{"compound": "complex between the products RuH2Cl2 and HCl of the gas-phase RuHCl3 + H2 protolysis", "system": "S = 0", "method": "ωB97X-D3(BJ)", "H–H distance (additional bond between the reactants) [Å]": 1.02, "Mayer bond order of the additional H–H bond between the two reactants": 0.36, "sum of Hirshfeld charges on the atoms of the first reactant [e]": -0.17}